When C₉H₁₂N₂O₃S (P1̄, No. 2) is calculated with r2SCAN+rVV10, the N 2p orbital occupancy per atom is 3.4, the occupied N 2p band centre relative to the VBM is -4.36 eV, the S 3p orbital occupancy per atom is 2.7 and the occupied S 3p band centre relative to the VBM is -4.82 eV.
When NdRuSi2 (P21/m) is calculated with DFT-r2SCAN, the Nd 5d orbital occupancy per atom is 2.3, the barycentre of the filled part of the Nd 5d band referenced to the Fermi energy is -2.54 eV, the Ru 4d orbital occupancy per atom is 7.5, the barycentre of the filled part of the Ru 4d band referenced to the Fermi energy is -2.77 eV, the Si 3p orbital occupancy per atom is 2.7 and the barycentre of the filled part of the Si 3p band referenced to the Fermi energy is -3.49 eV.
We ran r2SCAN+U on Cs₂KNpF₆ (R3̄m, No. 166) and found that its Np 5f orbital occupancy per atom is 4.2, its occupied Np 5f band centre relative to the VBM is -0.26 eV, its F 2p orbital occupancy per atom is 5.6 and its occupied F 2p band centre relative to the VBM is -5.77 eV.
When LuPdGe (Imm2, No. 44) is calculated with DFT-r2SCAN, the Ge 4s orbital occupancy per atom is 1.3, the barycentre of the filled part of the Ge 4s band referenced to the Fermi energy is -9.13 eV, the Ge 4p orbital occupancy per atom is 3.1 and the barycentre of the filled part of the Ge 4p band referenced to the Fermi energy is -3.17 eV.
We ran DFT-r2SCAN on Ca₂CuAuSb₂ (Pm, No. 6) and found that its Cu 3d orbital occupancy per atom is 9.8, its barycentre of the filled part of the Cu 3d band referenced to the Fermi energy is -3.48 eV, its Au 5d orbital occupancy per atom is 9.8, its barycentre of the filled part of the Au 5d band referenced to the Fermi energy is -5.35 eV, its Sb 5s orbital occupancy per atom is 1.8 and its barycentre of the filled part of the Sb 5s band referenced to the Fermi energy is -9.89 eV.
When Y₂CoAl₄Si₂ (I4/mmm, No. 139) is calculated with DFT-r2SCAN, the Si 3p orbital occupancy per atom is 3.0 and the barycentre of the filled part of the Si 3p band referenced to the Fermi energy is -2.96 eV.
We ran DFT-r2SCAN on Mg6PdGa2 (P-62m) and found that its Pd 4d orbital occupancy per atom is 9.7, its barycentre of the filled part of the Pd 4d band referenced to the Fermi energy is -3.43 eV, its Ga 4s orbital occupancy per atom is 1.7, its barycentre of the filled part of the Ga 4s band referenced to the Fermi energy is -6.12 eV, its Ga 4p orbital occupancy per atom is 3.3 and its barycentre of the filled part of the Ga 4p band referenced to the Fermi energy is -2.55 eV.
When Ni₂AuIn (Fm3̄m, No. 225) is calculated with DFT-r2SCAN, the In 5p orbital occupancy per atom is 2.5 and the barycentre of the filled part of the In 5p band referenced to the Fermi energy is -3.95 eV.
We ran DFT-r2SCAN on La3ON2 (P-3m1) and found that its O 2p orbital occupancy per atom is 4.8 and its barycentre of the filled part of the O 2p band referenced to the Fermi energy is -4.77 eV.
When Ca₂RhZn (P2₁/m, No. 11) is calculated with DFT-r2SCAN, the Rh 4d orbital occupancy per atom is 9.0, the barycentre of the filled part of the Rh 4d band referenced to the Fermi energy is -1.84 eV, the Zn 3d orbital occupancy per atom is 10 and the barycentre of the filled part of the Zn 3d band referenced to the Fermi energy is -7.30 eV.
When Zn2NiV3O8 (C2) is calculated with r2SCAN+U, the O 2p orbital occupancy per atom is 5.1 and the occupied O 2p band centre relative to the VBM is -4.52 eV.
When Ba3SiO3(PO4)(OH) (C2) is calculated with DFT-r2SCAN, the P 3p orbital occupancy per atom is 1.0, the occupied P 3p band centre relative to the VBM is -4.64 eV, the O 2p orbital occupancy per atom is 5.2 and the occupied O 2p band centre relative to the VBM is -2.14 eV.
We ran r2SCAN+rVV10 on C18H22I2N2O7 (C2) and found that its N 2p orbital occupancy per atom is 3.9, its occupied N 2p band centre relative to the VBM is -8.13 eV, its I 5p orbital occupancy per atom is 4.9 and its occupied I 5p band centre relative to the VBM is -1.62 eV.
When Y₂Pd₃AlSi₄ (P4̄m2, No. 115) is calculated with DFT-r2SCAN, the Si 3p orbital occupancy per atom is 2.9 and the barycentre of the filled part of the Si 3p band referenced to the Fermi energy is -3.71 eV.
When La2Ir3AgAs4 (P-4m2) is calculated with DFT-r2SCAN, the La 5d orbital occupancy per atom is 2.2, the barycentre of the filled part of the La 5d band referenced to the Fermi energy is -2.90 eV, the La 4f orbital occupancy per atom is 0.2, the barycentre of the filled part of the La 4f band referenced to the Fermi energy is -1.82 eV, the Ir 5d orbital occupancy per atom is 8.0 and the barycentre of the filled part of the Ir 5d band referenced to the Fermi energy is -2.99 eV.
When YTi2TaO8 (C2/m) is calculated with DFT-r2SCAN, the Y 4d orbital occupancy per atom is 1.1, the occupied Y 4d band centre relative to the VBM is -3.28 eV, the Ti 3d orbital occupancy per atom is 1.9, the occupied Ti 3d band centre relative to the VBM is -3.31 eV, the Ta 5d orbital occupancy per atom is 2.3 and the occupied Ta 5d band centre relative to the VBM is -4.02 eV.